Crystal  System  Method  Remark  Zinc-67 isotropic hyperfine constant [MHz]  ⁶⁷Zn hyperfine coupling A$_{xx}$ (smallest-magnitude principal value) [MHz]  Principal ⁶⁷Zn HFCC (middle in magnitude) [MHz]  Largest-magnitude ⁶⁷Zn A-tensor principal component [MHz]
amorphous In-Ga-Zn-O (In:Ga:Zn = 5:1:6)  Zn atom (neighbours O at 1.94, 1.94, 2.02 and 2.04 Å; nearest metal Zn at 3.04 Å; 4.36 Å from the defect) at interstitial H (charge 0; as H on metal; nearest metals Zn at 1.7 Å, In at 2.5 Å, Zn at 3.1 Å, In at 3.1 Å and In at 3.3 Å)  r²SCAN  a learned potential made the glass; the structure isn't a minimum in HSE06; the isotropic part lacks core polarization; this form is never the stable one in HSE06  -3.8  -1.8  -4.0  -5.5
amorphous InGaZnO4  Zn atom (neighbours O at 1.90, 1.90 and 1.92 Å; H at 1.71 Å; nearest metal Ga at 3.12 Å; 1.71 Å from the defect) at interstitial H (charge 0; as H on metal; nearest metals Zn at 1.7 Å, Zn at 2.0 Å, Ga at 2.7 Å, Zn at 2.9 Å and In at 3.2 Å)  r²SCAN  a learned potential made the glass; the isotropic part lacks core polarization; this form is never the stable one in HSE06  -42.6  -21.7  -46.8  -59.4
amorphous In-Ga-Zn oxide (In:Ga:Zn = 1:3:6)  Zn atom (neighbours O at 1.93, 1.97 and 2.06 Å; nearest metal Ga at 2.97 Å; 1.91 Å from the defect) at an O vacancy (charge +1; the missing O was bonded to 1 Ga and 3 Zn; nearest metals Ga at 1.8 Å, Zn at 1.9 Å, Zn at 2.3 Å, Zn at 2.7 Å and Zn at 3.0 Å)  LAK on r2SCAN geometries  not checked against measurements; a learned potential made the glass; the isotropic part lacks core polarization; this form is never the stable one in HSE06  116  106  110  133
amorphous In-Zn oxide (In:Zn = 1:2)  Zn atom (neighbours O at 1.91, 1.93 and 2.05 Å; nearest metal Zn at 2.93 Å; 1.86 Å from the defect) at an O vacancy (charge +1; the missing O was bonded to 1 In and 2 Zn; nearest metals Zn at 1.9 Å, Zn at 1.9 Å, In at 2.1 Å, Zn at 3.3 Å and Zn at 3.4 Å)  r²SCAN  not checked against measurements; a learned potential made the glass; the isotropic part lacks core polarization; this form is never the stable one in HSE06  102  92.0  98.0  115
amorphous gallium zinc oxide with an atomic Ga:Zn ratio of 2:1  Zn atom (neighbours O at 1.95, 2.02, 2.06 and 2.08 Å; H at 1.74 Å; nearest metal Ga at 2.79 Å; 1.74 Å from the defect) at interstitial H (charge 0; as H on metal; nearest metals Zn at 1.7 Å, Zn at 1.8 Å, Zn at 2.1 Å, Ga at 3.3 Å and Ga at 3.5 Å)  r²SCAN  a learned potential made the glass; the isotropic part lacks core polarization; this form is never the stable one in HSE06  -60.5  -48.2  -55.3  -77.9
amorphous gallium zinc oxide with an atomic Ga:Zn ratio of 1:1  Zn atom (neighbours O at 1.93, 1.97, 1.97 and 2.18 Å; nearest metal Ga at 2.92 Å; 3.25 Å from the defect) at an O vacancy (charge +1; the missing O was bonded to 2 Ga and 1 Zn; nearest metals Zn at 1.9 Å, Ga at 2.1 Å, Ga at 2.3 Å, Ga at 3.2 Å and Zn at 3.2 Å)  HSE06 on r2SCAN geometries  not checked against measurements; a learned potential made the glass; it may ionize in a larger cell; the isotropic part lacks core polarization; this form is never the stable one in HSE06  34.2  32.4  33.5  36.6
amorphous gallium zinc oxide with an atomic Ga:Zn ratio of 1:5  Zn atom (neighbours O at 1.92, 1.96 and 1.98 Å; nearest metal Zn at 2.64 Å; 2.08 Å from the defect) at an O vacancy (charge +1; the missing O was bonded to 4 Zn; nearest metals Zn at 1.7 Å, Zn at 1.9 Å, Zn at 2.1 Å, Zn at 2.5 Å and Zn at 3.4 Å)  r²SCAN  not checked against measurements; a learned potential made the glass; the isotropic part lacks core polarization; this form is never the stable one in HSE06  119  109  113  136
amorphous In-Ga-Zn oxide (In:Ga:Zn = 1:1:4)  Zn atom (neighbours O at 1.92, 2.04, 2.08 and 2.11 Å; nearest metal Zn at 2.76 Å; 1.85 Å from the defect) at an O vacancy (charge +1; the missing O was bonded to 4 Zn; nearest metals Zn at 1.8 Å, Zn at 1.9 Å, Zn at 2.0 Å, Zn at 3.0 Å and Zn at 3.3 Å)  r²SCAN  not checked against measurements; a learned potential made the glass; it may ionize in a larger cell; the isotropic part lacks core polarization; this form is never the stable one in HSE06  25.4  21.8  24.7  29.7
amorphous In-Ga-Zn oxide (In:Ga:Zn = 1:1:2)  Zn atom (neighbours O at 2.03, 2.06, 2.08, 2.14 and 2.48 Å; nearest metal Zn at 2.93 Å; 2.38 Å from the defect) at interstitial H (charge 0; as H on metal; nearest metals Zn at 1.8 Å, Zn at 2.4 Å, Zn at 2.4 Å, Zn at 2.7 Å and Zn at 3.1 Å)  r²SCAN  a learned potential made the glass; the isotropic part lacks core polarization; this form is never the stable one in HSE06  -11.0  -9.4  -11.5  -12.0
amorphous gallium zinc oxide with an atomic Ga:Zn ratio of 1:2  Zn atom (neighbours O at 1.87, 1.96, 2.02 and 2.05 Å; nearest metal Zn at 2.76 Å; 4.53 Å from the defect) at an O vacancy (charge +1; the missing O was bonded to 1 Ga and 3 Zn; nearest metals Zn at 1.6 Å, Zn at 1.9 Å, Zn at 2.2 Å, Ga at 3.2 Å and Zn at 3.2 Å)  r²SCAN  not checked against measurements; a learned potential made the glass; the isotropic part lacks core polarization; this form is never the stable one in HSE06  21.5  20.7  21.0  22.9
amorphous Ga-Zn oxide (Ga:Zn = 5:1)  Zn atom (neighbours O at 1.96, 1.96, 2.02 and 2.11 Å; nearest metal Ga at 2.88 Å; 4.61 Å from the defect) at an O vacancy (charge +1; the missing O was bonded to 2 Ga and 1 Zn; nearest metals Ga at 1.5 Å, Zn at 2.3 Å, Ga at 2.4 Å, Ga at 3.0 Å and Zn at 3.5 Å)  LAK on r2SCAN geometries  not checked against measurements; a learned potential made the glass; the isotropic part lacks core polarization; this form is never the stable one in HSE06  7.1  6.2  6.8  8.4
amorphous indium zinc oxide with an atomic In:Zn ratio of 1:3  Zn atom (neighbours O at 1.88, 1.95 and 2.03 Å; nearest metal Zn at 2.69 Å; 1.72 Å from the defect) with the most spin in its sphere at an O vacancy (charge +1; the missing O was bonded to 4 Zn; nearest metals Zn at 1.7 Å, Zn at 2.0 Å, Zn at 2.4 Å, Zn at 2.5 Å and Zn at 3.4 Å)  HSE06 on r2SCAN geometries  not checked against measurements; a learned potential made the glass; the isotropic part lacks core polarization; this form is never the stable one in HSE06  236  224  227  257
amorphous indium zinc oxide with an atomic In:Zn ratio of 2:1  Zn atom (neighbours O at 2.04, 2.10, 2.14 and 2.16 Å; H at 1.70 Å; nearest metal Zn at 2.76 Å; 1.7 Å from the defect) at an O vacancy holding one H (charge 0; as H on metal; the missing O was bonded to 2 In and 1 Zn; nearest metals In at 2.0 Å, In at 2.0 Å, Zn at 3.0 Å, Zn at 3.3 Å and In at 3.7 Å)  r²SCAN  not checked against measurements; a learned potential made the glass; it may ionize in a larger cell; the isotropic part lacks core polarization; this form is never the stable one in HSE06  18.1  16.6  17.0  20.6
amorphous In-Ga-Zn-O (In:Ga:Zn = 1:3:2)  Zn atom (neighbours O at 1.90, 1.94 and 2.06 Å; H at 1.62 Å; nearest metal Ga at 2.99 Å; 1.62 Å from the defect) at interstitial H (charge 0; as H on metal; nearest metals Zn at 1.6 Å, In at 2.2 Å, Ga at 2.5 Å, Ga at 3.1 Å and Ga at 3.2 Å)  LAK on r2SCAN geometries  a learned potential made the glass; the structure isn't a minimum in HSE06; the isotropic part lacks core polarization; this form is never the stable one in HSE06  17.7  12.0  12.8  28.3
amorphous In-Ga-Zn-O (In:Ga:Zn = 1:2:1)  Zn atom (neighbours O at 1.94, 1.97, 2.01 and 2.05 Å; nearest metal In at 2.96 Å; 4.77 Å from the defect) at an O vacancy (charge +1; the missing O was bonded to 1 In, 1 Ga and 1 Zn; nearest metals Ga at 2.0 Å, Zn at 2.0 Å, In at 2.9 Å, Ga at 3.1 Å and Ga at 3.2 Å)  LAK on r2SCAN geometries  not checked against measurements; a learned potential made the glass; the isotropic part lacks core polarization; this form is never the stable one in HSE06  11.9  11.1  11.5  13.2
amorphous indium zinc oxide with an atomic In:Zn ratio of 1:5  Zn atom (neighbours O at 1.97, 2.02, 2.02 and 2.22 Å; H at 1.67 Å; nearest metal Zn at 2.86 Å; 1.67 Å from the defect) at interstitial H (charge 0; as H on metal; nearest metals Zn at 1.7 Å, Zn at 1.7 Å, Zn at 2.6 Å, Zn at 2.8 Å and Zn at 2.9 Å)  LAK on r2SCAN geometries  a learned potential made the glass; the isotropic part lacks core polarization; this form is never the stable one in HSE06  -39.4  -24.5  -34.7  -59.0
amorphous In-Ga-Zn-O (In:Ga:Zn = 2:1:1)  Zn atom (neighbours O at 1.91, 1.97, 1.97 and 2.06 Å; H at 1.80 Å; nearest metal Ga at 2.93 Å; 1.8 Å from the defect) at interstitial H (charge 0; as H on metal; nearest metals Zn at 1.8 Å, Zn at 1.9 Å, In at 2.0 Å, Zn at 2.4 Å and Ga at 3.2 Å)  r²SCAN  a learned potential made the glass; the isotropic part lacks core polarization; this form is never the stable one in HSE06  -26.8  -12.8  -28.9  -38.6
amorphous In-Ga-Zn-O (In:Ga:Zn = 5:1:3)  Zn atom (neighbours O at 1.95, 1.98, 2.00 and 2.01 Å; H at 1.79 Å; nearest metal Ga at 2.84 Å; 1.79 Å from the defect) at interstitial H (charge 0; as H on metal; nearest metals Zn at 1.8 Å, In at 2.0 Å, In at 2.7 Å, Zn at 2.9 Å and Zn at 3.6 Å)  HSE06 on r2SCAN geometries  a learned potential made the glass; the structure isn't a minimum in HSE06; the isotropic part lacks core polarization; this form is never the stable one in HSE06  -54.4  -41.9  -52.0  -69.5
amorphous In-Ga-Zn-O (In:Ga:Zn = 4:2:3)  Zn atom (neighbours O at 1.97, 1.98, 2.13 and 2.27 Å; nearest metal In at 3.04 Å; 2.03 Å from the defect) at an O vacancy (charge +1; the missing O was bonded to 3 In and 1 Zn; nearest metals Zn at 2.0 Å, In at 2.1 Å, In at 2.5 Å, In at 3.0 Å and Zn at 3.6 Å)  LAK on r2SCAN geometries  not checked against measurements; a learned potential made the glass; it may ionize in a larger cell; the isotropic part lacks core polarization; this form is never the stable one in HSE06  108  104  105  114
amorphous indium zinc oxide with an atomic In:Zn ratio of 1:1  Zn atom (neighbours O at 1.92, 1.98, 1.98 and 2.02 Å; nearest metal Zn at 3.06 Å; 4.19 Å from the defect) at interstitial H (charge 0; as H on metal; nearest metals Zn at 1.7 Å, In at 2.1 Å, In at 2.4 Å, In at 3.0 Å and In at 3.3 Å)  HSE06 on r2SCAN geometries  a learned potential made the glass; the structure isn't a minimum in HSE06; the isotropic part lacks core polarization; this form is never the stable one in HSE06  -7.8  -6.0  -7.9  -9.4
amorphous In-Ga-Zn-O (In:Ga:Zn = 2:1:3)  Zn atom (neighbours O at 2.01, 2.01, 2.05 and 2.07 Å; H at 1.69 Å; nearest metal Ga at 2.86 Å; 1.69 Å from the defect) at interstitial H (charge 0; as H on metal; nearest metals Zn at 1.7 Å, Zn at 1.7 Å, Zn at 2.6 Å, Zn at 2.8 Å and Zn at 3.1 Å)  HSE06 on r2SCAN geometries  a learned potential made the glass; the isotropic part lacks core polarization; this form is never the stable one in HSE06  -52.1  -33.2  -55.4  -67.8
amorphous In-Ga-Zn oxide (In:Ga:Zn = 2:3:1)  Zn atom (neighbours O at 1.94, 1.94 and 1.96 Å; nearest metal Zn at 2.57 Å; 1.88 Å from the defect) at an O vacancy (charge +1; the missing O was bonded to 1 In, 1 Ga and 2 Zn; nearest metals Zn at 1.9 Å, Zn at 1.9 Å, Ga at 2.0 Å, In at 2.4 Å and In at 3.3 Å)  r²SCAN  not checked against measurements; a learned potential made the glass; the structure isn't a minimum in HSE06; the isotropic part lacks core polarization; this form is never the stable one in HSE06  230  217  221  251
amorphous In-Ga-Zn-O (In:Ga:Zn = 2:2:1)  Zn atom (neighbours O at 1.99, 2.02, 2.03 and 2.07 Å; H at 2.06 Å; nearest metal Zn at 2.92 Å; 2.06 Å from the defect) at interstitial H (charge 0; as H on metal; nearest metals Zn at 2.0 Å, Zn at 2.1 Å, Ga at 2.8 Å, Zn at 2.9 Å and Ga at 3.0 Å)  HSE06 on r2SCAN geometries  a learned potential made the glass; the isotropic part lacks core polarization; this form is never the stable one in HSE06  -17.0  -9.2  -19.2  -22.6